Simulation summary

trigonal AgP2SbSe6 [P-31c] / r²SCAN / magnetic moment per atom: 0.00 μB/atom
AgBS2 [P-4m2] / HSEsol / magnetic moment per atom: 0.00 μB/atom
monoclinic O3PRb [P2_1/c] / r²SCAN / magnetic moment per atom: 0.00 μB/atom
YbCuAs [P-62m] / r²SCAN / magnetic moment per atom: 0.00 μB/atom
ZnNiMnF6 [P42nm] / r2SCAN+U / magnetic moment per atom: 0.33 μB/atom
γ-Ag2WO4 [Fd-3m] / r²SCAN / magnetic moment per atom: 0.00 μB/atom
monoclinic Ge2I6Ru [C2/m] / r2SCAN+rVV10 / magnetic moment per atom: 0.00 μB/atom
orthorhombic BaOS2Si [Ama2] / r2SCAN+rVV10 / magnetic moment per atom: 0.00 μB/atom